{"formula": "gas-phase reaction ReF4 → ReF3 + F", "xc": "PBE0-D3(BJ)", "DH_298 (bond dissociation enthalpy) [kJ mol⁻¹]": 456.9, "ΔS(298 K, 1 bar) for the reaction [J/(mol K)]": 135}
{"formula": "gas-phase reaction Fe(CO)4(PEt3) → Fe(CO)4 + PEt3", "xc": "CCSD(T)//PBE0-D3(BJ)", "remark": "a ground state's spin is unsure; a large T1 diagnostic", "DH_298 (bond dissociation enthalpy) [kJ mol⁻¹]": 253.7}
{"formula": "gas-phase reaction Pt(CO)3(PH3) → Pt(CO)2(PH3) + CO", "xc": "ωB97M(2)//PBE0-D3(BJ)", "remark": "not checked against measurements", "DH_298 (bond dissociation enthalpy) [kJ mol⁻¹]": 68.2}
{"formula": "the gas-phase reaction SiH3(NCO) → SiH3 + NCO", "xc": "r2SCAN-D4//PBE0-D3(BJ)", "remark": "not checked against measurements", "DH_298 (bond dissociation enthalpy) [kJ mol⁻¹]": 461.4}
{"formula": "gas-phase reaction TaCl4(OAc) → TaCl4 + OAc", "xc": "ωB97M-V//PBE0-D3(BJ)", "remark": "not checked against measurements", "DH_298 (bond dissociation enthalpy) [kJ mol⁻¹]": 412.8, "ΔGr at 298 K and 1 bar [kJ mol⁻¹]": 354, "ΔGr at 500 K and 1 bar [kJ mol⁻¹]": 313, "ΔGr at 700 K and 1 bar [kJ mol⁻¹]": 274}
{"formula": "the gas-phase reaction GeF4(NH3) → GeF4 + NH3", "xc": "PBE0-D3(BJ)", "remark": "not checked against measurements", "DH_298 (bond dissociation enthalpy) [kJ mol⁻¹]": 70.3, "ΔS(298 K, 1 bar) for the reaction [J/(mol K)]": 134}
{"formula": "gas-phase reaction Ca(EtCp)2 → Ca(EtCp) + EtCp", "xc": "r2SCAN-D4//PBE0-D3(BJ)", "remark": "not checked against measurements", "DH_298 (bond dissociation enthalpy) [kJ mol⁻¹]": 372.2}
{"formula": "the gas-phase reaction LaCp2(iBu) → LaCp2 + iBu", "xc": "ωB97M-V//PBE0-D3(BJ)", "remark": "not checked against measurements", "DH_298 (bond dissociation enthalpy) [kJ mol⁻¹]": 273.3, "ΔGr at 298 K and 1 bar [kJ mol⁻¹]": 222, "ΔGr at 500 K and 1 bar [kJ mol⁻¹]": 184, "ΔGr at 700 K and 1 bar [kJ mol⁻¹]": 146}
{"formula": "gas-phase reaction MoCpH(CO)3 → MoCpH(CO)2 + CO", "xc": "CCSD(T)//PBE0-D3(BJ)", "remark": "a ground state's spin is unsure", "DH_298 (bond dissociation enthalpy) [kJ mol⁻¹]": 208.8}
{"formula": "gas-phase reaction AsMe2(CF3) → AsMe2 + CF3", "xc": "ωB97M(2)//PBE0-D3(BJ)", "DH_298 (bond dissociation enthalpy) [kJ mol⁻¹]": 289.1}
{"formula": "gas-phase reaction PH2(NEtMe) → PH2 + NEtMe", "xc": "ωB97M(2)//PBE0-D3(BJ)", "remark": "not checked against measurements", "DH_298 (bond dissociation enthalpy) [kJ mol⁻¹]": 282.2}
{"formula": "the gas-phase reaction Ru(PhEt)(C4H6) → Ru(PhEt) + butadiene", "case": "C4H6: butadiene, PhEt: ethylbenzene", "xc": "PBE0-D3(BJ)", "remark": "not checked against measurements", "DH_298 (bond dissociation enthalpy) [kJ mol⁻¹]": 347.7, "ΔS(298 K, 1 bar) for the reaction [J/(mol K)]": 216}
{"formula": "the gas-phase reaction NbOBr3 → NbOBr2 + Br", "xc": "ωB97M(2)//PBE0-D3(BJ)", "remark": "not checked against measurements", "DH_298 (bond dissociation enthalpy) [kJ mol⁻¹]": 370.7}
{"formula": "gas-phase reaction BMe2(nBu) → BMe2 + nBu", "xc": "CCSD(T)//PBE0-D3(BJ)", "remark": "not checked against measurements", "DH_298 (bond dissociation enthalpy) [kJ mol⁻¹]": 418.8}
{"formula": "gas-phase reaction Pb(NMe2) → Pb + NMe2", "xc": "r2SCAN-D4//PBE0-D3(BJ)", "remark": "not checked against measurements; spin-orbit coupling is treated only roughly", "DH_298 (bond dissociation enthalpy) [kJ mol⁻¹]": 132.4}
{"formula": "gas-phase reaction Si(NCO)(OMe)3 → Si(OMe)3 + NCO", "xc": "r2SCAN-D4//PBE0-D3(BJ)", "remark": "not checked against measurements", "DH_298 (bond dissociation enthalpy) [kJ mol⁻¹]": 512.2}
{"formula": "gas-phase reaction Ag(hfac)(OH2) → Ag(hfac) + H2O", "case": "hfac: hexafluoroacetylacetonato", "xc": "ωB97M-V//PBE0-D3(BJ)", "remark": "not checked against measurements", "DH_298 (bond dissociation enthalpy) [kJ mol⁻¹]": 57.9, "ΔGr at 298 K and 1 bar [kJ mol⁻¹]": 21, "ΔGr at 500 K and 1 bar [kJ mol⁻¹]": -5, "ΔGr at 700 K and 1 bar [kJ mol⁻¹]": -31}
{"formula": "gas-phase reaction SiCl3(Me-amd) → SiCl2(Me-amd) + Cl", "case": "Me-amd: N,N'-dimethylacetamidinato", "xc": "PBE0-D3(BJ)", "DH_298 (bond dissociation enthalpy) [kJ mol⁻¹]": 439.8, "ΔS(298 K, 1 bar) for the reaction [J/(mol K)]": 155}
{"formula": "gas-phase reaction SnH3(NH2) → SnH3 + NH2", "xc": "ωB97M(2)//PBE0-D3(BJ)", "remark": "not checked against measurements", "DH_298 (bond dissociation enthalpy) [kJ mol⁻¹]": 315.1}
{"formula": "gas-phase reaction Ti(vinyl)4 → Ti(vinyl)3 + vinyl", "xc": "ωB97M(2)//PBE0-D3(BJ)", "remark": "not checked against measurements", "DH_298 (bond dissociation enthalpy) [kJ mol⁻¹]": 250.0}
{"formula": "the gas-phase reaction Be(NEt2)2 → Be(NEt2) + NEt2", "xc": "r2SCAN-D4//PBE0-D3(BJ)", "remark": "not checked against measurements", "DH_298 (bond dissociation enthalpy) [kJ mol⁻¹]": 396.0}
{"formula": "the gas-phase reaction ZnCl(iPr-amd) → ZnCl + iPr-amd", "case": "iPr-amd: N,N'-diisopropylacetamidinato", "xc": "PBE0-D3(BJ)", "remark": "not checked against measurements", "DH_298 (bond dissociation enthalpy) [kJ mol⁻¹]": 354.5, "ΔS(298 K, 1 bar) for the reaction [J/(mol K)]": 173}
{"formula": "gas-phase reaction LaCl3(CO) → LaCl3 + CO", "xc": "r2SCAN-D4//PBE0-D3(BJ)", "remark": "not checked against measurements", "DH_298 (bond dissociation enthalpy) [kJ mol⁻¹]": 44.5}
{"formula": "gas-phase reaction LaCl3(thf) → LaCl3 + THF", "case": "thf: tetrahydrofuran", "xc": "r2SCAN-D4//PBE0-D3(BJ)", "remark": "not checked against measurements", "DH_298 (bond dissociation enthalpy) [kJ mol⁻¹]": 120.1}